Pb2TiSnO6 (space group P4mm), (001)-plane biaxial strain: +1% / PBEsol / E_strained − E_unstrained 1.493 meV atom⁻¹ / mean in-plane stress (negative in compression) 2.077 GPa
Ga2AlSb3 (space group I-4m2), (001)-plane biaxial strain: -2% / MACE-MPA-0 (machine-learned potential) / E_strained − E_unstrained 5.179 meV atom⁻¹ / mean in-plane stress (negative in compression) -1.407 GPa
cubic cesium lead bromide (space group Pm-3m), applied [110]–[001] shear of +3.6% / PET-OMAD-S (machine-learned potential) / E_strained − E_unstrained 0.494 meV atom⁻¹ / σ_shear 0.118 GPa
aluminum thiophosphate (space group P-42c), (001)-plane biaxial strain: +3% / rev-vdW-DF2 / E_strained − E_unstrained 7.966 meV atom⁻¹ / mean in-plane stress (negative in compression) 1.760 GPa